Simulation summary

orthorhombic barium disilicide in Pnma, #62, W-for-Si substitution (WSi) (site 2 of 3), 1 out of 16 by r²SCAN => a 8.916 Å, b lattice parameter 6.847 Å, c lattice constant 11.59 Å, average distance from the dopant site to its 3 nearest neighbors 2.617 Å, relative variation of the volume per atom -0.238 %
HfNiAl in P-62m, Fe substituting for Ni (6-fold site), 1 in 9 by r²SCAN => a 6.817 Å, c lattice constant 3.433 Å, average distance from the dopant site to its 6 nearest neighbors 2.458 Å, relative variation of the volume per atom -0.017 %
SbAuF6 in Immm, #71 by PBEsol => a 6.092 Å, b lattice parameter 6.094 Å, c lattice constant 8.624 Å, ρ_calc 4.489 g/cc, average nearest-neighbour interatomic distance 1.988 Å, mean interatomic distance between antimony and its 6 nearest neighbouring atoms 1.932 Å
AuNi5Te8 in I-4m2, #119, Pt-for-Ni substitution (PtNi) (4-fold site), 1 out of 10 by r²SCAN => a 7.708 Å, c lattice constant 10.90 Å, average distance from the dopant site to its 4 nearest neighbors 2.614 Å, relative variation of the volume per atom 1.206 %
ordered Hf0.25Zr0.75N in C2/m, #12 by r²SCAN => a 10.72 Å, b lattice parameter 3.227 Å, c lattice constant 5.601 Å, angle β between the conventional lattice vectors a and c 100.0 degrees
Co2Pt5Ni5 in C2/m, #12, Ag-for-Pt substitution (AgPt) (next to 8 Ni and 4 Pt), 1 out of 15 by r²SCAN => a 11.31 Å, b lattice parameter 3.660 Å, c lattice constant 8.359 Å, average distance from the dopant site to its 12 nearest neighbors 2.681 Å, relative variation of the volume per atom 0.382 %
IrNi3Se8, sheet by r²SCAN => a 7.022 Å, thickness between the outermost atoms 2.624 Å
RhTeBr in P3m1, #156 by r²SCAN+rVV10 => a 3.736 Å, c lattice constant 6.253 Å
Zn6Se5Te in Cm, As substituting for Se (site 3 of 5), 1 in 15 by r²SCAN => a 15.07 Å, b lattice parameter 4.016 Å, c lattice constant 9.737 Å, average distance from the dopant site to its 4 nearest neighbors 2.385 Å, relative variation of the volume per atom -0.232 %
antifluorite magnesium plumbide, Ag-for-Mg substitution (AgMg), 1 out of 16 by r²SCAN => a 6.813 Å, average distance from the dopant site to its 4 nearest neighbors 2.973 Å, relative variation of the volume per atom -0.307 %
In6Ga2As7Sb in Cm, #8, Ge-for-In substitution (GeIn) (site 2 of 6), 1 out of 18 by r²SCAN => a 7.420 Å, b lattice parameter 4.281 Å, c lattice constant 28.07 Å, average distance from the dopant site to its 4 nearest neighbors 2.513 Å, relative variation of the volume per atom -0.496 %
In5GaN6 in R3, #146, C-for-N substitution (CN) (site 4 of 4), 1 out of 12 by r²SCAN => a 6.039 Å, c lattice constant 17.06 Å, average distance from the dopant site to its 4 nearest neighbors 2.133 Å, relative variation of the volume per atom 0.763 %
magnesium orthogermanate in Fd-3m, #227, Se-for-O substitution (SeO), 1 out of 32 by r²SCAN => a 8.345 Å, average distance from the dopant atom to the nearest neighboring atom 2.179 Å, relative variation of the volume per atom 3.573 %
Y2Sc3InN6 in Pm, Hf substituting for Sc (site 1 of 3), 1 in 6 by r²SCAN => a 4.686 Å, b lattice parameter 4.689 Å, c lattice constant 7.337 Å, average distance from the dopant site to its 6 nearest neighbors 2.274 Å, relative variation of the volume per atom -0.148 %
B20 PtAl in P213, Ta substituting for Pt, 1 in 32 by r²SCAN => a 4.894 Å, average distance from the dopant site to its 7 nearest neighbors 2.775 Å, relative variation of the volume per atom 0.910 %
Y4Zn3In in R-3m, #166, Al-for-In substitution (AlIn), 1 out of 4 by r²SCAN => a 5.100 Å, c lattice constant 25.02 Å, average distance from the dopant site to its 14 nearest neighbors 3.325 Å, relative variation of the volume per atom -0.859 %